- bare Cu(111), Cl atom (in Cl2Mo; bonded to Mo, and to Cu of the surface; one of 2 alike) of the adsorbed product of the step MoCl3* → MoCl2* + Cl* (earlier: MoCl5 dissociates at its bond to Cl, then the fragment gives Cl to the face), coverage 1.14 per nm²: RPBE ΔSCF on r²SCAN+rVV10 geometries (remark: not checked against measurements; the product may have lower forms) Cl 2p3/2 BE shift (after adding the work function of the surface without adsorbates, reference: Cl attached to H in HCl vapor) -4.41 eV
- Al(N(CH3)2)(iPr-amd) adsorbed on Al/Co-terminated CoAl(110), iPr-amd: N,N'-diisopropylacetamidinate: rev-vdW-DF2 Bader charge on the adsorbate (net) 0.39 e, ΔΦ (after minus before adsorption) at one adsorbate per 1.6 nm² -1.17 eV, harmonic ν_max of the adsorbate 3076 1/cm
- cubic AlIr in #221, N bound to the Al vacancy, N coordinated by 3 Al and 2 Ir, vacancy formation energy included, N from NH3 releasing H2, removed Al referenced to elemental Al: r2SCAN meta-GGA (remark: not checked against measurements; the real crystal is probably full of vacancies, unlike this ideal one) solution energy without ZPE correction 5.58 eV, heat of solution with zero-point correction 5.18 eV
- isolated slab of 8 cation layers cleaved from bulk α-Al2O3 (corundum, R-3c) along the (01-12) plane, indices for (a, b, c) = (4.8, 4.8, 13.0) Å, 3 H2O(ads) per 24 Å² on each side: PBEsol on r²SCAN+rVV10 geometries (remark: the same calculation in r2SCAN+rVV10 missed its lab check) E_surf (mean of both faces, relative to the crystal and free H2O at 0 K) -0.75 J m-2, mean H2O uptake energy per molecule, relative to the adsorbate-free film (negative if downhill) -1.308 eV